Computed values

Formula; Symmetry; Theory; Result
orthorhombic Sr23Hf4RuO32; Cmmm, orthorhombic; r²SCAN0; mean atomic volume 16.8 A^3/atom
trigonal Ti3VAl2N2; P3m1, trigonal; r²SCAN; "calculated density 4.51 g cm⁻³; cohesive energy per atom 5.62 eV atom⁻¹; N(EF) 0.43 per eV per atom"
tetragonal Sc2TcSi2(2 1 1) slab; P4/mbm, tetragonal; r²SCAN; surface energy σ 1.91 J m⁻²
rhombohedral Fe2Co2In; R-3m, rhombohedral; r²SCAN; formation energy from the elements 0.02 eV atom⁻¹
hexagonal Ti2SnN(10-12) slab; P6_3/mmc, hexagonal; r²SCAN; surface energy σ 1.42 J m⁻²
Na2PbO2; P-1; r²SCAN+rVV10; "calculated density 5.78 g cm⁻³; decomposition energy ΔEd (compound minus competing phases) 27 meV per atom; cohesive energy per atom 3.65 eV atom⁻¹"
tetragonal MgHg2Cd2Te5(0 0 1) slab; I-4m2, tetragonal; r²SCAN; surface energy σ 0.13 J m⁻²
monoclinic Ag2Ga2Se3S(0 0 1) slab; C2, monoclinic; r²SCAN; surface energy σ 0.39 J m⁻²